Simulation summary

## subsurface interstitial O under the Si-terminated TaSi2(10-12) surface, the most weakly bound atom of an adsorbed layer of 9.8 O atoms/nm² (10 per cell), with the others left on the surface, most stable site up to 2.15 Å deep
rev-vdW-DF2 results
height of O above the clean surface's top atoms: -0.90 Å
distance from O to the nearest Si: 1.65 Å
distance from O to the nearest Ta: 2.11 Å
distance from O to the nearest other O of the layer: 2.57 Å
Bader charge of O: -1.45 e

## O adatom on the Al-terminated RuAl(100) surface, most favorable site of the most weakly adsorbed atom at a surface coverage of 5.6 O atoms per nm² (4 per supercell), the rest left on the surface
rev-vdW-DF2 results
height of O above the clean surface's top atoms: 0.98 Å
distance from O to the nearest Al: 1.79 Å
distance from O to the nearest other O of the layer: 2.99 Å
Bader charge of O: -1.48 e